DFT results

Compound	Symmetry	Theory	Bulk elastic modulus [GPa]
Sc2Ru3In	Cmmm	DFT (PBEsol)	167
Hf2WAl3	R-3m	r2SCAN meta-GGA	154
chalcopyrite ZnGeSb2	I-42d	DFT (PBEsol)	52
Mn3CuO4	Fmmm	SevenNet-l3i5 (machine-learned potential)	94